Computed values

rev-vdW-DF2 gives SiBr4/C49-TiSi2(021) (Si-terminated, a < c < b) a longest Br-Si bond length within the adsorbate of 2.22 Å.